According to rev-vdW-DF2, ruthenium substituted for one titanium atom lying 4.2 Å beneath the aluminum-terminated (110) surface of gamma TiAl (indices in the basis of the four-atom cell's lattice vectors) has a perpendicular height of ruthenium measured from the outermost atoms of the clean surface of -4.16 Å, an off-site relaxation distance of ruthenium of 0.00 Å, a shortest d(Ru–Ti) of 2.74 Å, a shortest d(Ru–Al) of 2.78 Å, a Bader charge on Ru of -2.10 e and a largest shift in a host atom's position of 0.10 Å.
According to rev-vdW-DF2, one Ru-for-Si substitution 0.6 Å deep in C54-type TiSi$_2$(111) with Si termination (c > b > a cell setting, Ru does not stay on the site when relaxed) (remark: the clean surface is partly reconstructed; metastable, as a structure with a displaced host atom lies lower) has a perpendicular height of ruthenium measured from the outermost atoms of the clean surface of -1.64 Å, an off-site relaxation distance of ruthenium of 1.04 Å, a shortest d(Ru–Si) of 2.28 Å, a shortest d(Ru–Ti) of 2.56 Å, a Bader charge on Ru of -1.54 e and a largest shift in a host atom's position of 0.34 Å.
At the rev-vdW-DF2 level, Ru_Si in PtSi(011) (Si-terminated, top-plane site) (axis convention b < a < c, Ru relaxes away from the substitutional site) shows a perpendicular height of ruthenium measured from the outermost atoms of the clean surface of -1.83 Å, an off-site relaxation distance of ruthenium of 1.83 Å, a shortest d(Ru–Si) of 2.26 Å, a shortest d(Ru–Pt) of 2.58 Å, a Bader charge on Ru of -0.62 e and a largest shift in a host atom's position of 0.91 Å.
At the rev-vdW-DF2 level, Al-terminated θ-CuAl$_2$(001) with one Cu atom 1.0 Å below the surface replaced by Ru shows a perpendicular height of ruthenium measured from the outermost atoms of the clean surface of -0.92 Å, an off-site relaxation distance of ruthenium of 0.06 Å, a shortest d(Ru–Al) of 2.50 Å, a shortest d(Ru–Cu) of 2.58 Å, a Bader charge on Ru of -3.50 e and a largest shift in a host atom's position of 0.27 Å.